Computed values

H2 S2 Se1 Th2, Ce on the Th site in a sheet, Ce doping level: 12.5%; DFT-PBEsol (remark: doubtful); VBM depth below vacuum: 7.1 eV
(11-20)-oriented hexagonal Ge1 Hf4 N2 P1 surface (space group P-6m2), t_film = 8.2 Å; DFT-PBEsol; specific surface energy: 2.0 J/m^2
In3NAsSb (space group Cm), (010) surface, 4.1 Å film; r2SCAN+SOC; CBM depth below vacuum: 3.5 eV
ZnWN2 (space group P63mc); DFT-PBEsol; DOS within ~0.4 eV of E_F: 0.055 states/eV per atom